Relaxed structures from a DFT study of CCHCH2CHCCHCO adsorbed on Pt(111)

They can include metastable forms and reference structures, such as a clean host or a free molecule. Learned potentials proposed many of the starting structures, and made any amorphous part.

A slab (C7H5OPt76), relaxed in rev-vdW-DF2 with the first 38 atoms held:
89
Lattice="12.1874 0 0 -6.0937 10.5546 0 0 0 22.5" pbc="T T F"
Pt 0 0 6
Pt 4.811 0.555 6
Pt 9.622 1.111 6
Pt 2.245 1.667 6
Pt 7.056 2.222 6
Pt -0.321 2.777 6
Pt 4.49 3.333 6
Pt 9.301 3.889 6
Pt 1.924 4.444 6
Pt 6.735 5 6
Pt -0.641 5.555 6
Pt 4.169 6.111 6
Pt -3.207 6.666 6
Pt 1.604 7.222 6
Pt 6.414 7.777 6
Pt -0.962 8.333 6
Pt 3.849 8.888 6
Pt -3.528 9.444 6
Pt 1.283 9.999 6
Pt 3.207 0.37 8.283
Pt 8.018 0.926 8.283
Pt 0.641 1.481 8.283
Pt 5.452 2.037 8.283
Pt 10.263 2.592 8.283
Pt 2.886 3.148 8.283
Pt 7.697 3.703 8.283
Pt 0.321 4.259 8.283
Pt 5.132 4.814 8.283
Pt -2.245 5.37 8.283
Pt 2.566 5.925 8.283
Pt 7.377 6.481 8.283
Pt 0 7.036 8.283
Pt 4.811 7.592 8.283
Pt -2.566 8.147 8.283
Pt 2.245 8.703 8.283
Pt -5.132 9.258 8.283
Pt -0.321 9.814 8.283
Pt 4.49 10.369 8.283
Pt 1.599 0.18 10.528
Pt 11.207 1.289 10.523
Pt 1.276 2.96 10.529
Pt -1.309 4.066 10.527
Pt 0.951 5.731 10.529
Pt 0.635 8.497 10.516
Pt -1.926 9.629 10.518
Pt 2.883 10.167 10.518
Pt 6.415 0.754 10.552
Pt 3.859 1.888 10.579
Pt 8.625 2.4 10.575
Pt 6.11 3.528 10.606
Pt 3.549 4.617 10.586
Pt 8.303 5.18 10.614
Pt 5.777 6.274 10.585
Pt -1.644 6.832 10.559
Pt 3.222 7.367 10.57
Pt -4.174 7.938 10.564
Pt 5.462 9.043 10.576
Pt -0.037 0.066 12.835
Pt 4.789 0.475 12.816
Pt 9.617 1.089 12.841
Pt 2.187 1.646 12.832
Pt -0.328 2.779 12.828
Pt 9.36 3.831 12.842
Pt 1.882 4.436 12.817
Pt -0.629 5.537 12.835
Pt 1.573 7.212 12.844
Pt -0.941 8.321 12.821
Pt 3.776 8.931 12.842
Pt -3.529 9.471 12.802
Pt 1.268 9.946 12.812
Pt 4.419 3.215 12.943
Pt 4.083 6.175 12.928
Pt 6.309 7.935 12.886
Pt 7.084 2.114 12.989
Pt 6.794 4.902 12.993
Pt -3.092 6.692 12.956
C 7.43 6.514 13.986
C 5.422 4.498 14.433
C 6.424 2.233 14.885
C 5.26 3.173 14.948
C 4.661 5.668 14.887
C 6.7 7.265 14.934
H 3.756 5.402 15.458
H 7.237 8.049 15.48
C 5.458 6.743 15.624
O 6.878 1.621 15.814
H 4.554 2.987 15.768
H 4.794 7.593 15.847
H 5.766 6.324 16.607

A slab (C7H5OPt76), relaxed in rev-vdW-DF2 with the first 38 atoms held:
89
Lattice="12.1874 0 0 -6.0937 10.5546 0 0 0 22.5" pbc="T T F"
Pt 0 0 6
Pt 4.811 0.555 6
Pt 9.622 1.111 6
Pt 2.245 1.667 6
Pt 7.056 2.222 6
Pt -0.321 2.777 6
Pt 4.49 3.333 6
Pt 9.301 3.889 6
Pt 1.924 4.444 6
Pt 6.735 5 6
Pt -0.641 5.555 6
Pt 4.169 6.111 6
Pt -3.207 6.666 6
Pt 1.604 7.222 6
Pt 6.414 7.777 6
Pt -0.962 8.333 6
Pt 3.849 8.888 6
Pt -3.528 9.444 6
Pt 1.283 9.999 6
Pt 3.207 0.37 8.283
Pt 8.018 0.926 8.283
Pt 0.641 1.481 8.283
Pt 5.452 2.037 8.283
Pt 10.263 2.592 8.283
Pt 2.886 3.148 8.283
Pt 7.697 3.703 8.283
Pt 0.321 4.259 8.283
Pt 5.132 4.814 8.283
Pt -2.245 5.37 8.283
Pt 2.566 5.925 8.283
Pt 7.377 6.481 8.283
Pt 0 7.036 8.283
Pt 4.811 7.592 8.283
Pt -2.566 8.147 8.283
Pt 2.245 8.703 8.283
Pt -5.132 9.258 8.283
Pt -0.321 9.814 8.283
Pt 4.49 10.369 8.283
Pt 1.601 0.178 10.524
Pt 3.852 1.85 10.522
Pt 3.509 4.623 10.526
Pt 3.189 7.391 10.519
Pt 0.632 8.524 10.531
Pt 5.451 9.058 10.515
Pt -1.925 9.629 10.53
Pt 2.887 10.184 10.523
Pt 6.435 0.769 10.568
Pt 11.225 1.311 10.556
Pt 8.667 2.432 10.622
Pt 1.261 2.96 10.555
Pt 6.111 3.509 10.569
Pt -1.3 4.062 10.616
Pt 8.351 5.155 10.609
Pt 0.902 5.731 10.586
Pt 5.78 6.261 10.578
Pt -1.619 6.833 10.556
Pt -4.161 7.926 10.558
Pt 4.789 0.533 12.831
Pt 9.64 0.979 12.826
Pt 2.283 1.644 12.822
Pt 4.446 3.33 12.806
Pt 1.937 4.443 12.837
Pt 4.087 6.142 12.837
Pt 1.598 7.232 12.834
Pt 6.38 7.847 12.839
Pt -0.964 8.358 12.815
Pt 3.837 8.858 12.823
Pt -3.547 9.473 12.829
Pt 1.269 9.969 12.833
Pt 6.099 10.528 12.821
Pt 6.592 5.152 12.898
Pt -3.256 6.756 12.892
Pt 6.972 2.111 12.986
Pt -0.209 2.704 12.951
Pt 9.365 3.734 13.031
Pt -0.587 5.6 12.956
C 7.596 3.682 13.979
C -1.846 5.133 14.466
C -0.621 2.941 14.888
C 7.179 4.624 14.95
C -2.864 6.13 14.857
C -1.827 3.813 15.01
H -2.414 7.003 15.353
H 6.284 4.371 15.531
C 8.08 5.654 15.614
O -0.051 2.42 15.809
H 7.463 6.539 15.836
H 9.712 3.56 15.859
H 8.389 5.253 16.603

A slab (C7H5OPt76), relaxed in rev-vdW-DF2 with the first 38 atoms held:
89
Lattice="12.1874 0 0 -6.0937 10.5546 0 0 0 22.5" pbc="T T F"
Pt 0 0 6
Pt 4.811 0.555 6
Pt 9.622 1.111 6
Pt 2.245 1.667 6
Pt 7.056 2.222 6
Pt -0.321 2.777 6
Pt 4.49 3.333 6
Pt 9.301 3.889 6
Pt 1.924 4.444 6
Pt 6.735 5 6
Pt -0.641 5.555 6
Pt 4.169 6.111 6
Pt -3.207 6.666 6
Pt 1.604 7.222 6
Pt 6.414 7.777 6
Pt -0.962 8.333 6
Pt 3.849 8.888 6
Pt -3.528 9.444 6
Pt 1.283 9.999 6
Pt 3.207 0.37 8.283
Pt 8.018 0.926 8.283
Pt 0.641 1.481 8.283
Pt 5.452 2.037 8.283
Pt 10.263 2.592 8.283
Pt 2.886 3.148 8.283
Pt 7.697 3.703 8.283
Pt 0.321 4.259 8.283
Pt 5.132 4.814 8.283
Pt -2.245 5.37 8.283
Pt 2.566 5.925 8.283
Pt 7.377 6.481 8.283
Pt 0 7.036 8.283
Pt 4.811 7.592 8.283
Pt -2.566 8.147 8.283
Pt 2.245 8.703 8.283
Pt -5.132 9.258 8.283
Pt -0.321 9.814 8.283
Pt 4.49 10.369 8.283
Pt 6.406 0.744 10.53
Pt 3.84 1.853 10.512
Pt 6.102 3.524 10.529
Pt 3.523 4.642 10.522
Pt 5.781 6.308 10.533
Pt 3.195 7.419 10.519
Pt 2.88 10.204 10.549
Pt 1.577 0.181 10.554
Pt 11.221 1.301 10.571
Pt 8.675 2.417 10.573
Pt 1.268 2.985 10.557
Pt -1.28 4.086 10.575
Pt 8.363 5.184 10.574
Pt 0.931 5.752 10.595
Pt -1.597 6.846 10.58
Pt -4.154 7.928 10.586
Pt 0.613 8.522 10.57
Pt 5.461 9.091 10.557
Pt -1.935 9.61 10.562
Pt 4.8 0.585 12.815
Pt 2.31 1.699 12.815
Pt 7.007 2.214 12.832
Pt 4.503 3.36 12.821
Pt 2.026 4.497 12.845
Pt 6.698 5.01 12.824
Pt 4.2 6.137 12.825
Pt 1.647 7.258 12.846
Pt 3.826 8.87 12.817
Pt -3.574 9.514 12.833
Pt 1.252 9.996 12.835
Pt -0.195 2.883 12.865
Pt 9.213 3.826 12.899
Pt -3.274 6.745 12.945
Pt 6.377 7.814 12.853
Pt 12.178 0.009 13.003
Pt 9.523 1.086 12.953
Pt -0.524 5.59 12.956
Pt -0.962 8.374 12.971
C 11.138 1.367 14.028
C -1.892 5.571 14.42
C -0.662 2.389 14.942
C 9.691 4.301 14.876
C -2.396 6.827 14.914
C -1.486 8.018 14.878
H 8.751 4.49 15.421
H 0.274 2.213 15.484
C -1.659 3.283 15.659
H -3.118 6.831 15.743
O -1.162 8.688 15.819
H 9.819 2.62 16.184
H -1.111 3.84 16.439
